[transition-state theory on r2SCAN+rVV10] α-cristobalite SiO2(101) with 4.9 single silanols per nm², reaction O-H* + MoOCl4 → O-MoOCl3* + HCl, 1.63 nm² cell, gas at 10 Pa (remark: this method missed its lab check on sticking probabilities; a lower path may exist): log10 of the net rate per site in s⁻¹, ignoring competing reactions (150 °C) = 1.9, log10 of the net rate per site in s⁻¹, ignoring competing reactions (250 °C) = 1.4, log10 of the net rate per site in s⁻¹, ignoring competing reactions (350 °C) = 1.1, log10 of the net rate per site in s⁻¹, ignoring competing reactions (450 °C) = 1.0
[transition-state theory on r2SCAN+rVV10] H-passivated Si(100)-2×1 with each dimer atom bonded to one H, reaction Si-H* + MoO2Cl2 → Si-Cl* + MoHO2Cl at a full inhibitor layer of butylphosphonic acid (bound by BuPO3H2 + H* → PC4H10O3* + H2; 5.1 per nm²), 1.18 nm² surface unit cell, gas-phase pressure of 10 Pa (remark: not checked against measurements; a higher saddle may lie on the way; from a constrained structure, not a true saddle; the true top may be higher; with estimated vibrations): log10 of the net rate per site in s⁻¹, ignoring competing reactions (250 °C) = -21.4, log10 of the net rate per site in s⁻¹, ignoring competing reactions (400 °C) = -16.7, log10 of the net rate per site in s⁻¹, ignoring competing reactions (550 °C) = -13.7
[transition-state theory on rev-vdW-DF2//r2SCAN+rVV10] amorphous Ta₂O₅ surface with an OH density of 4.7 nm⁻², reaction [C2H3O2]H* + Ru(EtCp)2 → [C2H3O2]Ru(EtCp)* + EtCpH (Ru(EtCp)2 = bis(ethylcyclopentadienyl)ruthenium) at a full inhibitor layer of acetic acid (bound by AcOH + OH* → C2H3O2* + H2O; 3.9 per nm²), 1.27 nm² surface unit cell, gas-phase pressure of 10 Pa (remark: not checked against measurements; one patch of a glass that a learned potential made; the reference layer relaxed to a lower form; the slab has a lower form; with estimated vibrations): log10 of the net rate per site in s⁻¹, ignoring competing reactions (150 °C) = -12.3, log10 of the net rate per site in s⁻¹, ignoring competing reactions (250 °C) = -9.9, log10 of the net rate per site in s⁻¹, ignoring competing reactions (350 °C) = -8.3
[transition-state theory on r2SCAN+rVV10] 2×1 reconstruction of the Si₀.₅Ge₀.₅ (100) surface terminated with one chlorine per dimerized atom, reaction Cl* + SiH2Cl2 → H* + SiHCl3, 1.22 nm² surface unit cell, gas-phase pressure of 10 Pa (remark: this method missed its lab check on sticking probabilities; one random arrangement of the alloy): log10 of the net rate per site in s⁻¹, ignoring competing reactions (150 °C) = -14.0, log10 of the net rate per site in s⁻¹, ignoring competing reactions (250 °C) = -11.4, log10 of the net rate per site in s⁻¹, ignoring competing reactions (350 °C) = -9.5, log10 of the net rate per site in s⁻¹, ignoring competing reactions (450 °C) = -8.2
[transition-state theory on rev-vdW-DF2//r2SCAN+rVV10] Cu(111) (clean surface), reaction HfCp(NMe2)3 → C11H22HfN3* + H* (by C-H scission; HfCp(NMe2)3 = (cyclopentadienyl)tris(dimethylamido)hafnium) at a full inhibitor layer of butylamine (bound by BuNH2 → C4H10N* + ½ H2; 6.1 per nm²), 1.48 nm² surface unit cell, gas-phase pressure of 10 Pa (remark: not checked against measurements; a surface atom is drawn up, over an unknown barrier; from a constrained structure, not a true saddle; the final products' energy is unknown; with estimated vibrations): log10 of the net rate per site in s⁻¹, ignoring competing reactions (150 °C) = -47.8, log10 of the net rate per site in s⁻¹, ignoring competing reactions (250 °C) = -39.2, log10 of the net rate per site in s⁻¹, ignoring competing reactions (350 °C) = -33.3
[transition-state theory on ωB97M-V//r2SCAN+rVV10] amorphous TiO₂ surface with an OH density of 4.1 nm⁻², reaction [C4H9S]* + TiCl4 → Cl* + [C4H9S]TiCl3 at a full inhibitor layer of butanethiol (bound by BuSH + OH* → C4H9S* + H2O; 2.7 per nm²), 1.46 nm² surface unit cell, gas-phase pressure of 10 Pa (remark: not checked against measurements; in the adsorbed product the ligand only bridges to the surface; no saddle was found; one patch of a glass that a learned potential made; the products lie above the transition state; with estimated vibrations): log10 of the net rate per site in s⁻¹, ignoring competing reactions (150 °C) = -5.3, log10 of the net rate per site in s⁻¹, ignoring competing reactions (250 °C) = -0.5, log10 of the net rate per site in s⁻¹, ignoring competing reactions (350 °C) = 2.6
[transition-state theory on ωB97M-V//r2SCAN+rVV10] amorphous Al₂O₃ surface with an OH density of 7.2 nm⁻², reaction O-H* + GaMe3 → O-GaMe2* + CH4 (GaMe3 = trimethylgallium) at a full inhibitor layer of aniline (bound by aniline + OH* → C6H6N* + H2O; 4.5 per nm²), 1.11 nm² surface unit cell, gas-phase pressure of 10 Pa (remark: not checked against measurements; one patch of a glass that a learned potential made; the slab has a lower form; with estimated vibrations): log10 of the net rate per site in s⁻¹, ignoring competing reactions (150 °C) = -14.1, log10 of the net rate per site in s⁻¹, ignoring competing reactions (250 °C) = -12.1, log10 of the net rate per site in s⁻¹, ignoring competing reactions (350 °C) = -10.7
[transition-state theory on optB88-vdW//r2SCAN+rVV10] amorphous WO3 with 4.1 OH per nm² (a model of tungsten's native oxide), reaction [C4H9S]* + MoCl5 → Cl* + [C4H9S]MoCl4 at a full inhibitor layer of butanethiol (bound by BuSH + OH* → C4H9S* + H2O; 4.1 per nm²), less one molecule per cell,, 1.46 nm² cell, gas at 10 Pa (remark: not checked against measurements; from a constrained structure, not a true saddle; one patch of a glass that a learned potential made; with estimated vibrations): log10 of the net rate per site in s⁻¹, ignoring competing reactions (250 °C) = -1.2, log10 of the net rate per site in s⁻¹, ignoring competing reactions (400 °C) = -0.3, log10 of the net rate per site in s⁻¹, ignoring competing reactions (550 °C) = -0.3
[transition-state theory on rev-vdW-DF2//r2SCAN+rVV10] amorphous HfO₂ surface with an OH density of 6.7 nm⁻², reaction Hhfac → hfac* + H* (by O-H scission; Hhfac = hexafluoroacetylacetone (enol)), 1.19 nm² surface unit cell, gas-phase pressure of 10 Pa (remark: this method missed its lab check on sticking probabilities; no saddle was found; one patch of a glass that a learned potential made; the product can fall back, so it assumes a further step that takes 1 s): log10 of the net rate per site in s⁻¹, ignoring competing reactions (150 °C) = 1.6, log10 of the net rate per site in s⁻¹, ignoring competing reactions (250 °C) = -1.5, log10 of the net rate per site in s⁻¹, ignoring competing reactions (350 °C) = -3.6, log10 of the net rate per site in s⁻¹, ignoring competing reactions (450 °C) = -5.1
[transition-state theory on r2SCAN+rVV10] Ru(0001) (clean surface), reaction [C4H7O]* + Hf(NEtMe)4 → NEtMe* + [C4H7O]Hf(NEtMe)3* (Hf(NEtMe)4 = tetrakis(ethylmethylamido)hafnium) at a full inhibitor layer of butanal (bound by butanal → C4H7O* + ½ H2; 3.8 per nm²), less one molecule per cell,, 1.57 nm² surface unit cell, gas-phase pressure of 10 Pa (remark: not checked against measurements; the product can fall back, so it assumes a further step that takes 1 s; with estimated vibrations): log10 of the net rate per site in s⁻¹, ignoring competing reactions (150 °C) = -4.2, log10 of the net rate per site in s⁻¹, ignoring competing reactions (250 °C) = -4.9, log10 of the net rate per site in s⁻¹, ignoring competing reactions (350 °C) = -7.0
[transition-state theory on r2SCAN+rVV10] bare TiN(100) surface, reaction [C4H9S]* + Mo(cht)(CO)3 → [C4H9S]Mo(cht)(CO)2* + CO (Mo(cht)(CO)3 = tricarbonyl(cycloheptatriene)molybdenum) at a full inhibitor layer of butanethiol (bound by BuSH → C4H9S* + ½ H2; 5.6 per nm²), less one molecule per cell,, 1.78 nm² surface unit cell, gas-phase pressure of 10 Pa (remark: not checked against measurements; a higher saddle may lie on the way; a spectator ligand has slipped on or left its metal; from a constrained structure, not a true saddle; the reference layer relaxed to a lower form; the true top may be higher; with estimated vibrations): log10 of the net rate per site in s⁻¹, ignoring competing reactions (150 °C) = -31.4, log10 of the net rate per site in s⁻¹, ignoring competing reactions (250 °C) = -26.0, log10 of the net rate per site in s⁻¹, ignoring competing reactions (350 °C) = -22.3
[transition-state theory on r2SCAN+rVV10] Mo(110) (clean surface), reaction MoCl5 → MoCl5* (between the inhibitors) at a full inhibitor layer of butanal (bound by butanal → C4H7O* + ½ H2; 5.9 per nm²), 1.54 nm² surface unit cell, gas-phase pressure of 10 Pa (remark: not checked against measurements; each molecule is taken to wait as the bound ion; from a constrained structure, not a true saddle; the adsorbed precursor is ionized, so this holds only at about one per cell; the inhibitors move aside, over an unknown barrier; the product can fall back, so it assumes a further step that takes 1 s; the top may be a constrained point on the way into the layer; with estimated vibrations): log10 of the net rate per site in s⁻¹, ignoring competing reactions (250 °C) = 1.5, log10 of the net rate per site in s⁻¹, ignoring competing reactions (400 °C) = 1.4, log10 of the net rate per site in s⁻¹, ignoring competing reactions (550 °C) = -1.4
[transition-state theory on rev-vdW-DF2//r2SCAN+rVV10] amorphous Si₃N₄ with 4.3 NH₂ and 4.3 NH per 100 Å² of surface, reaction [C4H7O]H* + RuO4 → [C4H7O]ORuO2(OH)* at a full inhibitor layer of butanal (bound by butanal → C4H8O*; 0.9 per nm²), 1.16 nm² surface unit cell, gas-phase pressure of 10 Pa (remark: not checked against measurements; its edge-sharing tetrahedra may be unusually reactive; one patch of a glass that a learned potential made; the slab has a lower form; with estimated vibrations): log10 of the net rate per site in s⁻¹, ignoring competing reactions (150 °C) = 2.9, log10 of the net rate per site in s⁻¹, ignoring competing reactions (250 °C) = 2.6, log10 of the net rate per site in s⁻¹, ignoring competing reactions (350 °C) = 2.0
[transition-state theory on optB88-vdW//r2SCAN+rVV10] clean C54-TiSi₂(001) surface, reaction [C5H7O2]* + Ru(tmm)(CO)3 → [C5H7O2]Ru(tmm)(CO)2* + CO (Ru(tmm)(CO)3 = tricarbonyl(trimethylenemethane)ruthenium) at a full inhibitor layer of acetylacetone (enol) (bound by Hacac → C5H7O2* + H*; 2.6 per nm²), less one molecule per cell,, 1.57 nm² surface unit cell, gas-phase pressure of 10 Pa (remark: not checked against measurements; an upper limit; assumes that the by-product leaves freely; from a constrained structure, not a true saddle; the final products' energy is unknown; the slab has a lower form; the top may be a constrained point on the way into the layer; with estimated vibrations): log10 of the net rate per site in s⁻¹, ignoring competing reactions (150 °C) = -9.0, log10 of the net rate per site in s⁻¹, ignoring competing reactions (250 °C) = -5.1, log10 of the net rate per site in s⁻¹, ignoring competing reactions (350 °C) = -4.4
[transition-state theory on rev-vdW-DF2//r2SCAN+rVV10] bare W(110), reaction HfCp2Cl2 → C10H9Cl2Hf* + H* (by C-H scission; HfCp2Cl2 = dichlorobis(cyclopentadienyl)hafnium) at a full inhibitor layer of (dimethylamino)trimethylsilane (bound by SiMe3(NMe2) → SiC5H14N* + ½ H2; 2.0 per nm²), 1.48 nm² cell, gas at 10 Pa (remark: not checked against measurements; from a constrained structure, not a true saddle; the inhibitors move aside, over an unknown barrier; the top may be a constrained point on the way into the layer; with estimated vibrations): log10 of the net rate per site in s⁻¹, ignoring competing reactions (150 °C) = -5.1, log10 of the net rate per site in s⁻¹, ignoring competing reactions (250 °C) = -4.5, log10 of the net rate per site in s⁻¹, ignoring competing reactions (350 °C) = -4.0